First-principles data

1. orthorhombic MoN (Pnma), Ir diffusing by the vacancy mechanism, on Mo's site, paired with a vacancy of Mo, axes b < c < a: r²SCAN (remark: not checked against measurements; the perfect host can distort, which makes this less sure) solute-vacancy binding energy (positive if they attract) 0.63 eV
2. Aurivillius-phase SrBi2Ta2O9 (Cmc21), Mn on Sr's site: r²SCAN local moment on the Mn atom (charge +3, in its PAW sphere) 2.48 μB, local moment on the Mn atom (charge +2, in its PAW sphere) 2.89 μB, local moment on the Mn atom (charge +1, in its PAW sphere) 3.70 μB, local moment on the Mn atom (charge 0, in its PAW sphere) 4.55 μB
3. a shorted capacitor of polar (Pca21) Hf0.5Zr0.5O2 (001) between RuAl(110) electrodes, 8 cation planes thick, ordered alloy, CsCl-type RuAl strained to fit the film, abrupt single-domain model, polarization counted from cubic fluorite, with 1/2 N added for each outermost cation at its top interface, polarized toward the top interface, at the interface that the polarization points away from: r²SCAN+rVV10 (remark: not checked against measurements) areal density of contacts from the film's O to the electrode's Al 7.6 per nm², shortest length of contacts from the film's O to the electrode's Al 1.82 Å, mean length of contacts from the film's O to the electrode's Al 1.86 Å, areal density of contacts from the film's O to the electrode's Ru 11.4 per nm², shortest length of contacts from the film's O to the electrode's Ru 2.13 Å, mean length of contacts from the film's O to the electrode's Ru 2.22 Å
4. regular Si-Si bond near the interface of SiO2 on Si(001) under 1.5% biaxial compression, 1.5 Å into the Si from interface 1, at a site bonded to 1 O + 3 Si: HSE06 (remark: one site in one model) shortest distance across the site, Si-Si (charge state +2) 3.05 Å